| crystal | system | functional | remark | result |
|---|---|---|---|---|
| unsupported 6-cation-layer HfO2 (001) slab cleaved from the tetragonal P42/nmc phase | reference cell for hkl: 3.6 × 3.6 × 5.2 Å, adsorbate loading per face: 3 H2O per 25 Å² | r2SCAN+rVV10 | not checked against measurements; the film left that phase as it relaxed, and what it became depends on the search; some molecules are loosely bound and turn easily; sensitive to the arrangement of H | mean bond length of O bound to 3 cations (at the face with the higher vacuum level) 2.07 Å; mean Bader charge of O bound to 3 cations (at the face with the higher vacuum level) -1.30 e; mean bond length of OH bound to 1 cation (at the face with the higher vacuum level) 2.13 Å; mean Bader charge of OH bound to 1 cation (at the face with the higher vacuum level) -0.69 e; mean bond length of OH bound to 2 cations (at the face with the higher vacuum level) 2.12 Å; mean Bader charge of OH bound to 2 cations (at the face with the higher vacuum level) -0.67 e |
| unsupported 8-cation-layer slab model of the (110) surface of cubic fluorite CeO2 (Fm-3m) | 42 Å² surface cell with 2 O chemisorbed on each side of the slab in a peroxide configuration | r2SCAN+rVV10 | not checked against measurements | mean bond length of O bound to 3 cations (at the surface) 2.25 Å; mean Bader charge of O bound to 3 cations (at the surface) -1.14 e; mean bond length of peroxide O bound to 2 cations (at the surface) 2.43 Å; mean Bader charge of peroxide O bound to 2 cations (at the surface) -0.58 e; mean bond length of peroxide O bound to 3 cations (at the surface) 2.39 Å; mean Bader charge of peroxide O bound to 3 cations (at the surface) -0.66 e |
| M-phase (P21/c) ZrO2 (110) film with 8 layers of metal ions and vacuum on both sides | each surface carrying 4 added H2O per 39 Å² | r2SCAN+rVV10 | not checked against measurements | mean bond length of O bound to 3 cations (at the surface) 2.09 Å; mean Bader charge of O bound to 3 cations (at the surface) -1.30 e; mean bond length of OH bound to 1 cation (at the surface) 2.15 Å; mean Bader charge of OH bound to 1 cation (at the surface) -0.70 e; mean bond length of OH bound to 2 cations (at the surface) 2.18 Å; mean Bader charge of OH bound to 2 cations (at the surface) -0.70 e |
| free-standing (10-10)-cut membrane of corundum-structured Al2O3 (R-3c) comprising 12 cationic layers | indices w.r.t. 4.8×4.8×13.0 Å cell, O swapped for 2 F on both sides, 2× per side per 62 Å² | r2SCAN+rVV10 | not checked against measurements | mean bond length of O bound to 3 cations (at the face with the higher vacuum level) 1.82 Å; mean Bader charge of O bound to 3 cations (at the face with the higher vacuum level) -1.65 e |
| free-standing (101) slab of polar orthorhombic (Pca21) Hf0.5Zr0.5O2 with 8 cation layers | c-axis polarization, alternating hafnium and zirconium planes, H2O uptake of 5 per 37 Å² per side | r2SCAN+rVV10 | not checked against measurements | mean bond length of O bound to 3 cations (at the polarization's positive face) 2.09 Å; mean Bader charge of O bound to 3 cations (at the polarization's positive face) -1.32 e; mean bond length of OH bound to 1 cation (at the polarization's positive face) 2.11 Å; mean Bader charge of OH bound to 1 cation (at the polarization's positive face) -0.69 e; mean bond length of OH bound to 2 cations (at the polarization's positive face) 2.16 Å; mean Bader charge of OH bound to 2 cations (at the polarization's positive face) -0.69 e |
| a free-standing (10-11) film of 2 cation layers cut from hexagonal (P-3m1) La2O3 | indexed on a 3.9 × 3.9 × 6.1 Å cell, bare | r2SCAN+rVV10 | not checked against measurements; the film left that phase as it relaxed, and what it became depends on the search | mean bond length of O bound to 3 cations (at the surface) 2.35 Å; mean Bader charge of O bound to 3 cations (at the surface) -1.37 e; mean bond length of O bound to 4 cations (at the surface) 2.35 Å; mean Bader charge of O bound to 4 cations (at the surface) -1.34 e; mean bond length of O bound to 5 cations (at the surface) 2.69 Å; mean Bader charge of O bound to 5 cations (at the surface) -1.43 e |
| free-standing β-Ga2O3 (010) slab (C2/m phase) with 10 cation layers | reference cell for hkl: 12.2 × 3.0 × 5.8 Å, adsorbate loading per face: 10 H2O per 69 Å² | r2SCAN+rVV10 | not checked against measurements | mean bond length of O bound to 3 cations (at the surface) 1.90 Å; mean Bader charge of O bound to 3 cations (at the surface) -1.30 e; mean bond length of OH bound to 1 cation (at the surface) 1.88 Å; mean Bader charge of OH bound to 1 cation (at the surface) -0.67 e; mean bond length of OH bound to 2 cations (at the surface) 1.94 Å; mean Bader charge of OH bound to 2 cations (at the surface) -0.65 e |
| free-standing rutile (P42/mnm) GeO2(110) slab with 4 cation layers | (2×1) cell, 2 H2O(ads)/36 Å² on each side | r2SCAN+rVV10 | not checked against measurements | mean bond length of O bound to 3 cations (at the surface) 1.90 Å; mean Bader charge of O bound to 3 cations (at the surface) -1.30 e; mean bond length of OH bound to 1 cation (at the surface) 1.86 Å; mean Bader charge of OH bound to 1 cation (at the surface) -0.64 e; mean bond length of OH bound to 2 cations (at the surface) 1.93 Å; mean Bader charge of OH bound to 2 cations (at the surface) -0.61 e |